Crystal  Method  Remark  Refractive index (1550 nm)
a-Ga0.21Ge0.34Se0.45  r2SCAN with HSE06's shift  a learned potential made the glass  3.464
a-Ge0.2Sb0.27Se0.53  r2SCAN with HSE06's shift  a learned potential made the glass  3.334
amorphous Sb37Te55Se8  r2SCAN with HSE06's shift  a learned potential made the glass  4.999
amorphous Sb36Ge17Te47  r2SCAN with HSE06's shift  a learned potential made the glass  5.461
amorphous Ge31S40Te29  r2SCAN with HSE06's shift  a learned potential made the glass  2.987
a-Ag0.17Ge0.47Te0.31Se0.05  r2SCAN with HSE06's shift  a learned potential made the glass  5.039
a-Ge0.3Si0.17Te0.23S0.3  r2SCAN with HSE06's shift  a learned potential made the glass  3.173
a-Ge0.31Te0.5S0.19  r2SCAN with HSE06's shift  a learned potential made the glass  3.701
a-Sb0.59Te0.1Se0.31  r2SCAN with HSE06's shift  a learned potential made the glass  4.870
a-Ga0.29Ge0.26Te0.45  r2SCAN with HSE06's shift  a learned potential made the glass  4.021
a-Ge0.07Te0.24Se0.69  r2SCAN with HSE06's shift  a learned potential made the glass  3.143
a-Ge0.48Sb0.14Te0.11Se0.27  r2SCAN with HSE06's shift  a learned potential made the glass  4.424
a-Ge0.43Sb0.18Te0.39  r2SCAN with HSE06's shift  a learned potential made the glass  5.237
a-Ge0.38Si0.25Te0.29Se0.08  r2SCAN with HSE06's shift  a learned potential made the glass  4.049
a-Ag0.08Se0.92  r2SCAN with HSE06's shift  a learned potential made the glass  3.111
a-P0.13Te0.65Se0.22  r2SCAN with HSE06's shift  a learned potential made the glass  4.397